Simulation summary

* Bi4Pt3La3 [I-43d]: DFT-r2SCAN enthalpy of formation -1.0 eV atom⁻¹
* OsLaKO6 [P312]: DFT-r2SCAN enthalpy of formation -1.9 eV atom⁻¹
* Ir2Os2TaZr [P4/mmm]: DFT-r2SCAN enthalpy of formation -0.4 eV atom⁻¹
* Sn2Mn3Ca3Ge [P-62m]: DFT-r2SCAN enthalpy of formation -0.5 eV atom⁻¹
* CuBiS2 [R-3m]: r²SCAN+rVV10 enthalpy of formation -0.2 eV atom⁻¹ [measured: CuBiS2 (Pnma): formation enthalpy = -138.2 kJ/mol (298 K, EMF)]
* Li8Sb2O9 [P-1]: DFT-r2SCAN enthalpy of formation -2.0 eV atom⁻¹
* Ni2CoHf [P63/mmc]: DFT-r2SCAN enthalpy of formation -0.3 eV atom⁻¹
* Ga6CaBa2 [P6/mmm]: DFT-r2SCAN enthalpy of formation -0.6 eV atom⁻¹
* Ba2Na10O7 [Cm]: DFT-r2SCAN enthalpy of formation -1.6 eV atom⁻¹
* AgBaO2 [Cmcm]: DFT-r2SCAN enthalpy of formation -1.6 eV atom⁻¹
* Cs4K2Ni2O7 [P-1]: r²SCAN+rVV10 enthalpy of formation -1.3 eV atom⁻¹
* MoWCl4F2 [Cm]: r²SCAN+rVV10 enthalpy of formation -1.6 eV atom⁻¹